Computed values

[r2SCAN] TlInC2O6 (space group C2/c, #15): electron effective mass along [010] = 1.1 m₀, conduction-band effective mass along the bc-plane normal = 1.6 m₀, me*[001] = 8.8 m₀
[r²SCAN+U] K3CeV2O8 (space group P-3m1): me* (∥ ab) = 1.6 m₀, me*[001] = 4.0 m₀